Simulation summary

| Formula | Symmetry | Functional | Remark | Result |
|---|---|---|---|---|
| trigonal Ga3Ba3Ge2SbO14 | P321 | r2SCAN | - | low-frequency dielectric constant 10.5 |
| orthorhombic LaBaSi2 | Cmcm | PBEsol | - | average DOS within approximately ±0.2 eV of the Fermi level 0.704 states/eV per atom |
| tetragonal GaCuY2 | P4/mmm | HISS | - | computed energy band gap 0.00 eV |
| In6N2P2SbAs | P1 | vdW-DF3-opt2 | doubtful: it includes the strain energy of another functional's geometry | formation energy from the elements -0.02 eV per atom |